Calculations on the reaction Mo(N(CH3)2)4(g) + 2 SiH4(g) → MoSi2(s) + 4 HN(CH3)2(g) + 2 H2(g) with ωB97M-V with measured sublimation enthalpies and rev-vdW-DF2's formation energy of the solid (remark: this method missed its lab check) yield a ΔH_298K for the reaction of -4.16 eV. With hybrid DFT (HSE06), we obtain for Ni interstitial migration in zircon-type ZrSiO4 (path: the lowest for long-range travel along one line, charge +2) (remark: the supercell may bias an open shell's anisotropy; not checked against measurements) a strain derivative of the migration barrier for biaxial strain in the (001) plane (tensile positive) of -92 meV/% and a slope of the hopping barrier versus tensile strain for uniaxial loading along [100] of -44 meV/%. Calculations on the reaction GeH3SiH3(g) → GeH2SiH3* + H* (dissociative adsorption) at the two atoms of one dimer (bare Si and bare Si) on otherwise hydrogen-covered, 2×1-reconstructed (001) surface of silicon (2.36 nm² supercell) with transition-state theory on HSE06-D3(BJ)//r2SCAN+rVV10 (remark: r2SCAN+rVV10 missed its lab check on barriers) yield a base-10 logarithm of the forward reaction rate constant (s⁻¹) from the adsorbed complex at 800 °C of 11.4 and a base-10 logarithm of the forward reaction rate constant (s⁻¹) from the adsorbed complex at 1000 °C of 11.6. With r2SCAN+rVV10, we obtain for a shorted capacitor of wurtzite AlN (0001) between Ru(0001) electrodes (8 cation planes thick, hcp Ru strained to fit the film, abrupt single-domain model, with 1/3 N added for each outermost cation at its top interface, polarized toward the top interface) (remark: not checked against measurements) a zero-field Pz of the mid-film structure (layered hexagonal reference) of 134.7 μC/cm2, an electric displacement field at the center of the film of 134.4 μC/cm2, an out-of-plane strain at the film center relative to bulk with the same in-plane lattice parameters of -0.1 % and a bulk value of the average out-of-plane cation–anion polar shift of 0.59 Å. Calculations on a Cl atom (bonded to Ta, and to Si of the surface; Cl-Ta 2.85 Å, Cl-surface Si 2.08 Å) of intact adsorbed TaCl5 on pristine (0001) facet of β-phase Si3N4 (0.67 nm⁻² coverage) with r2SCAN ΔSCF on r2SCAN+rVV10 geometries (remark: its lab check passed, but had no case like this; the surface is metastable, as it has a lower form; partly dissociated, with a bond stretched by over 18%) yield a Cl 2p3/2 core ionization energy (relative to the vacuum level of the surface with no adsorbate, calibrated using one experimental peak) of 205.87 eV. With harmonic transition-state theory on RPBE//rev-vdW-DF2, we obtain for the reaction H2O* + I* → HI* + OH* on Al-terminated D023-ZrAl3(110) a log₁₀(k1/s⁻¹), forward step, per site with θ = 1 for each adsorbed reactant, T = 200 °C of 3.9, a log₁₀(k1/s⁻¹), forward step, per site with θ = 1 for each adsorbed reactant, T = 300 °C of 5.3, a log₁₀(k1/s⁻¹), forward step, per site with θ = 1 for each adsorbed reactant, T = 400 °C of 6.3 and a log10 of the reverse rate constant in s⁻¹ at 300 °C, per site at unit coverages of 9.8. Calculations on an O atom (neighbours Ga at 1.86 Å (which has 4 O), Ga at 1.87 Å (5 O), Ga at 1.91 Å (4 O); 3.06 Å from the defect) at an O vacancy (charge +2; the missing O was bonded to 2 Ga; nearest metals Ga at 1.9 Å, Ga at 2.7 Å, Ga at 2.8 Å, In at 2.8 Å and Ga at 3.1 Å) in amorphous In-Ga mixed oxide with a molar In-to-Ga ratio of 1:2 with HSE06 ΔSCF on r2SCAN geometries (remark: not checked against measurements; a learned potential made the glass; without the cell's charged background, about 0.2 eV higher per unit of positive charge) yield a XPS chemical shift ΔEb of the O 1s level relative to its mean in the defect-free film of 0.54 eV. Calculations on the gas-phase reaction between MoOCl4 and SiHCl yielding the insertion product MoO(SiHCl2)Cl3 with collision theory for hard spheres 5 Å across (remark: not checked against measurements; no saddle was found, and the real rate may be far lower; may be far slower at low pressure) yield a log10 of an upper limit on the rate constant (cm³ molecule⁻¹ s⁻¹) at 100 °C in the high-pressure limit of -9.5, a log10 of an upper limit on the rate constant (cm³ molecule⁻¹ s⁻¹) at 200 °C in the high-pressure limit of -9.5, a log10 of an upper limit on the rate constant (cm³ molecule⁻¹ s⁻¹) at 300 °C in the high-pressure limit of -9.4 and a log10 of an upper limit on the rate constant (cm³ molecule⁻¹ s⁻¹) at 400 °C in the high-pressure limit of -9.4. With r2SCAN on HSE06 geometries, we obtain for S on O's site next to Sn on Hf's site in monoclinic HfO2 [P21/c] (charge -1, spin 1/2, on the O site with 3 Hf at a mean 2.08 Å, about C1 symmetry, nucleus: Sn with 4 O at 2.04 to 2.27 Å and 1 S at 2.38 Å, part of the defect and with the most spin) (remark: this charge is never the stable one) an atomic spin population (Voronoi partitioning) of 0.338 electrons. With hybrid DFT (HSE06), we obtain for a nearest-neighbor Mg_Zr–C_O pair in monoclinic zirconium dioxide [P21/c] (charge 0, spin 1, on the O site with 3 Zr at a mean 2.09 Å, about C1 symmetry, nucleus: C with 1 O at 1.32 Å, 3 Zr at 2.36 to 2.71 Å and 1 Mg at 2.40 Å, part of the defect and with the most spin) an isotropic HFCC for ¹³C of 47.3 MHz, a dipolar ¹³C hyperfine coupling constant T (A∥ = a_iso + 2T) of -30.4 MHz, an atomic spin population (Voronoi partitioning) of 1.198 electrons, an integrated s spin density inside the atomic PAW sphere of 0.034 electrons and a p-orbital spin population in the atom's PAW sphere of 0.598 electrons. Calculations on an ordered monolayer of the sulfonic acid C12H26O3S (R-SO3H → RSO3* + H*, R = dodecyl, H* on a surface anion) on bare (010) facet of the β polymorph of Ga2O3 (1.46 molecules/nm², 1 per cell) with rev-vdW-DF2 (remark: this kind of calculation missed its lab check) yield a monolayer thickness (top atom of the uncoated surface to top atom of the molecules, excluding H) of 6.7 Å. Calculations on a C atom (bonded to 2 O and C, and to O of the surface) of intact adsorbed acetic acid on Al2O3(1-102) (α phase, hydroxylated, terminal OH: 4.1 nm⁻², bridging OH: 4.1 nm⁻²) (0.82 nm⁻² coverage) with HSE06 ΔSCF on r2SCAN+rVV10 geometries (remark: a bond of the surface opens) yield a C 1s core ionization energy (relative to the vacuum level of the surface with no adsorbate, calibrated using one experimental peak) of 294.78 eV. With r2SCAN+rVV10, we obtain for SiMe3Cl adsorbed on diamond(111), with one H on each top C atom (coverage 1.14 per nm², intact) an E_def(surface) of 0.00 eV, an adsorbate preparation energy of 0.00 eV, an adsorbate-surface interaction energy E_int at the adsorbed geometry of -0.33 eV and a ΔEc,nl on adsorption (nonlocal dispersion term) of -0.28 eV. With HSE06 on r2SCAN geometries, we obtain for an O atom (bonded to 4 In; 2.74 Å from the defect) at interstitial H (charge -1; as H on metal; nearest metals In at 1.9 Å, In at 2.7 Å, In at 2.9 Å, In at 3.1 Å and In at 3.2 Å) in amorphous form of In2O3 (remark: such values missed their lab check; a learned potential made the glass; usually not the lowest form at this charge) a ¹⁷O C_Q of -3.47 MHz. With DD-r2SCAN, we obtain for a Cu dopant on a B site in cubic BAs [No. 216] (minimum-energy configuration at every charge state) (remark: the spin is unsure; not checked against measurements) a minimum principal component of the elastic dipole tensor for q = 0 (positive = expansive) of 6.8 eV, a median of the three elastic dipole tensor eigenvalues for the defect with charge 0 (positive when the crystal tends to expand) of 7.4 eV and a maximum eigenvalue of the elastic dipole tensor Pij for q = 0 (positive = expansive) of 16.2 eV. Calculations on a C atom (in C8H20N2Si; bonded to 2 H, N and C; one of 4 alike) of reacted SiH2(NEt2)2 (split into C8H20N2Si (on Ir) and 2 × H (on Ir)) on pristine iridium (111) substrate (0.63 nm⁻² coverage) with PBEsol ΔSCF on r2SCAN+rVV10 geometries (remark: not checked against measurements; other products may be lower; a charge-transfer final state, so the main line may lie higher) yield a core-level C 1s binding-energy shift (relative to C bonded to 2 H, N and C in gaseous SiH2(NEt2)2, after adding the adsorbate-free surface's work function) of 0.25 eV. With binary-encounter-Bethe (BEB) theory on G0W0 levels//ωB97X-D3(BJ), we obtain for gaseous BEt2Cl (name: chlorodiethylborane) (remark: not checked against measurements) an ionization rate constant Kiz for Maxwellian electrons at Te = 2 eV of 2.7e-16 m³/s, an ionization rate constant Kiz for Maxwellian electrons at Te = 3 eV of 2.7e-15 m³/s, an ionization rate constant Kiz for Maxwellian electrons at Te = 5 eV of 2.1e-14 m³/s and an ionization rate constant Kiz for Maxwellian electrons at Te = 10 eV of 1.2e-13 m³/s. Calculations on an O atom (bonded to 1 In, 1 Ga and 1 Zn; 2.98 Å from the defect) (the higher in coupling of 2 such) at an O vacancy (charge 0; the missing O was bonded to 3 In and 1 Zn; nearest metals Zn at 1.9 Å, In at 1.9 Å, In at 2.1 Å, In at 2.3 Å and Ga at 3.3 Å) in a-In–Ga–Zn–O with cation ratio In:Ga:Zn = 2:1:3 with HSE06 on r2SCAN geometries (remark: such values missed their lab check; a learned potential made the glass) yield a ¹⁷O C_Q of 5.25 MHz. With hybrid DFT (HSE06), we obtain for the point defect Mn_Al in AlGa3P4 [P-43m] (atomically ordered alloy) (remark: this method missed its lab check on levels) a PL FWHM (300 K, electron capture, initial charge 0) of 0.26 eV. With ωB97M-V/SMD//B3LYP-D4, we obtain for the second transition state in the aqueous cleavage of the Ge-Ge bond of Ge(GeH3)3-GeH3 (a cluster model of germanium) by OH⁻ with N(CH3)4⁺ (3 further explicit waters, etchant at 1 mol/L, its parts already together, direct path with no adduct; at this point: H transfer) an IAO charge on the central Ge atom of 0.45 e and a leaving Ge atom charge (IAO) of -0.05 e. With r2SCAN+rVV10, we obtain for the reaction Si-H + H2 → Si-H + H2 of one molecule with one Si-H bond in silicon-rich a-SiN:H ([H] = 13 at.%, cell composition Si52N56H16) (at one 1.5 Å bond picked for a low transition state, with the attacked Si bonded to 1 H, 1 N and 2 Si, and the leaving H to 1 Si, at the transition state) (remark: the glass is a bond-switching model; a higher saddle may lie on the way) a Bader effective charge of the Si being attacked of 0.81 e, a Bader charge of the leaving hydrogen of -0.24 e, a net Bader charge on the reacting molecule's attacking H of -0.61 e and a Bader charge of the transferred hydrogen of 0.14 e. With DFT (r2SCAN), we obtain for anatase TiO2 (I41/amd) with W on 3.12% of the Ti sites (9.1×10²⁰ cm⁻³) (periodic array of neutral dopants, at the undoped r2SCAN lattice, site symmetry -42m) (remark: not checked against measurements) an average first-shell distance around tungsten of 1.920 Å, a shortest distance from W to an atom in its first coordination shell of 1.904 Å, a maximum nearest-neighbor (NN) distance d_max of W of 1.951 Å, a distance of W from the ideal lattice position of 0.00 Å and a mean bond distance between the atom to be replaced and its first neighbours in the perfect host crystal of 1.951 Å. With r2SCAN + one-dimensional multiphonon theory with HSE06 coupling, we obtain for Ru on Zn's site in wurtzite ZnO [P63mc] (net spin 0 μB at charge +2 and 1 μB at charge +1, in a metastable form at charge +1) (remark: a lower electronic state was found; from an extrapolated curve; other routes probably dominate; such values missed their lab check badly, and real capture can be far faster) a σn (direct multiphonon, 300 K, q = +2) of 2.2e-16 cm². Calculations on interstitial Ag in α-As2Te3 [C2/m] with r2SCAN+rVV10 with HSE06 band edges + a hydrogenic model with r2SCAN's band mass (remark: a lower state may be missing; spin-orbit coupling matters here, and is left out; less sure for a partly filled d or f shell; this method missed its lab check) yield a (+1/0) donor level above the valence band of 0.76 eV and a donor ionization energy (+1/0) of 0.00 eV. Calculations on an O atom (bonded to 1 In and 2 Ga; 3.74 Å from the defect) at an O vacancy holding two H (charge 0; as two H on metals; the missing O was bonded to 2 In and 2 Ga; nearest metals Ga at 2.2 Å, In at 2.3 Å, In at 2.4 Å, Ga at 2.5 Å and In at 3.4 Å) in a-In–Ga–Zn–O with cation ratio In:Ga:Zn = 2:3:1 with DFT (r2SCAN) (remark: not checked against measurements; a learned potential made the glass; with the core hole its sign may differ) yield an initial-state O 1s core-level binding energy shift relative to the O average in the defect-free film of -0.81 eV and an initial-state ΔBE(O 1s) vs. the same atom without the defect of -0.18 eV. Calculations on a surface Ta atom (bonded to 10 Ta, and to N and F of the adsorbate; 0.2 Å above the adsorbate-free surface's top heavy atom) beside reacted NF3 (split into N (on Ta) and 3 × F (on Ta)) on pristine tantalum (110) substrate (0.81 nm⁻² coverage) with r2SCAN+rVV10 (remark: other products may be lower) yield a shortest Ta–Ta bond of 2.76 Å, a longest Ta–Ta bond of 3.96 Å, a Ta(surface)-N(adsorbate) bond distance of 1.98 Å and a Ta(surface)-F(adsorbate) bond distance of 2.12 Å. With optB88-vdW//rev-vdW-DF2, we obtain for the CH3NH* fragmentation step giving CH3* + NH* on an Pt(111) slab (remark: the same calculation in rev-vdW-DF2 missed its lab check) an activation energy (Ea) relative to the adsorbed reactant state of 1.82 eV. With DFT (r2SCAN), we obtain for vacancy-mediated Co diffusion in AlIr [Pm-3m] (substituting for Ir, as a complex with a vacant Ir site) a net atomic charge of Co from Bader analysis, lowest-energy state of -0.88 e, a Co magnetic moment in the lowest-energy configuration of 1.40 Bohr magnetons, a ground-state relaxation volume of -7.9 Å3, a shortest Co-Al distance in the lowest-energy state of 2.52 Å and a shortest Co-Ir distance in the lowest-energy state of 2.99 Å. With r2SCAN ΔSCF on r2SCAN+rVV10 geometries, we obtain for a C atom (bonded to H, 2 C and Co; one of 5 alike) of intact adsorbed CoCp(CO)2 on pristine AlN (10-10) facet (1.08 nm⁻² coverage) (remark: not checked against measurements) a core-level C 1s binding-energy shift (relative to C bonded to H, 2 C and Co in gaseous CoCp(CO)2) of -0.78 eV, an initial-state part of the C 1s shift (relative to C bonded to H, 2 C and Co in gaseous CoCp(CO)2) of 0.45 eV and a final-state (screening) part of the C 1s shift (relative to C bonded to H, 2 C and Co in gaseous CoCp(CO)2) of -1.23 eV. Calculations on the reaction Ru(hfac)2(CO)2* → Ru(hfac)(CO)2* + hfac* on Ru(0001) precovered with 5.0 O per nm² (1.59 nm² cell, hfac: hexafluoroacetylacetonate) with harmonic transition-state theory on rev-vdW-DF2 (remark: this method missed its lab check on clean surfaces' barriers; the barrier may be too high, as the path starts above the reactants' lowest state; DFT didn't follow the whole path; may be too fast, as any rise to the separated fragments isn't counted) yield a log10 of the forward rate coefficient in s⁻¹ at 200 °C of 2.5, a log10 of the forward rate coefficient in s⁻¹ at 300 °C of 4.5 and a log10 of the forward rate coefficient in s⁻¹ at 400 °C of 5.8. With G0W0@ωB97X-D3(BJ)//ωB97X-D3(BJ), we obtain for gaseous SiMe(vinyl) (name: methyl(vinyl)silicon) an ionization energy of occupied level 7, counted from the highest, degenerate levels grouped of 16.5 eV and an ionization energy of occupied level 8, counted from the highest, degenerate levels grouped of 19.2 eV. Calculations on inward migration of hydrogen at the stepped (211) surface of rhodium (H areal density 1.4 nm⁻², from the energetically preferred site in the top 2.15 Å to that 2.15–4.3 Å below the surface) with r2SCAN+rVV10 on rescaled rev-vdW-DF2 geometries (remark: the same calculation in rev-vdW-DF2 missed its lab check; the slab may have a lower magnetic state) yield an Ea (overall, without ZPE) of 0.56 eV.